According to HSE06 at r²SCAN's lattice, V(O)-H(i) in wurtzite BeO (charge state -3, C1 symmetry) has a shortest H–Be bond length at the defect (104-site supercell, single k-point) of 1.360 Å.